We ran HISS on O interstitial near the amorphous HfO<sub>2</sub>/amorphous In<sub>3</sub>GaZn<sub>2</sub>O<sub>8</sub> interface (4.3 Å from interface 2 in the amorphous In<sub>3</sub>GaZn<sub>2</sub>O<sub>8</sub> layer, with 2 In and 2 Zn nearest neighbors at charge +2 versus 3 In and 1 Zn at charge -2) (remark: one site in one model; shallow levels aren't counted; includes a wider rearrangement of the stack; the defect moves or rebonds away from this site; its depth differs with its charge) and found that its stable charge state at the a-In<sub>3</sub>GaZn<sub>2</sub>O<sub>8</sub> VBM is 2 e and its stable charge state at the CBM of amorphous In<sub>3</sub>GaZn<sub>2</sub>O<sub>8</sub> is -2 e.

We ran PW6B95-D3(BJ)//ωB97X-D3(BJ) on the pre-reaction complex of the gas-phase insertion IrCl(CO)<sub>3</sub> + SiF<sub>2</sub> → Ir(SiClF<sub>2</sub>)(CO)<sub>3</sub> (total electron spin 0) (remark: not checked against measurements) and found that its enthalpy at 298 K with respect to the infinitely separated reactants is -72.8 kJ/mol.

We ran r²SCAN with HSE06 band edges + a hydrogenic model with r²SCAN's band mass on Gd replacing Cd (Gd<sub>Cd</sub>) in zinc blende CdS [#216] (dopant-favourable growth limit, (Δμ_Gd, Δμ_Cd) = (-3.53, 0) eV with respect to the elements) (remark: the guest's 4f shell is frozen; not checked against measurements) and found that its ΔE<sub>f</sub>(q = 0) with the Fermi energy at the VBM is 1.19 eV.

We ran PBEsol (partly with r²SCAN force constants) + T-matrix and Boltzmann transport on W on Ga's site in wurtzite GaN [P63mc] (charge +1, 2 unpaired electrons, no free-carrier scattering, 1e20 defects/cm³) (remark: the same calculation in r2SCAN missed its lab check on dopants that give free carriers; the defect's scattering is probably a little low; leaves out scattering by the defect's spin or reorientation; from a small supercell, whose images affect the defect strongly) and found that its in-plane (⊥ c) lattice thermal conductivity at 300 K is 89.5 W m⁻¹ K⁻¹ and its κ<sub>ph</sub>(300 K) along c is 83.4 W m⁻¹ K⁻¹.